r2SCAN0 gives rhombohedral ordered IrPTe0.25S0.75 in R3, No. 146 a ΔE_mix vs. P213 IrPTe and P213 IrPS of 79.40 meV/atom.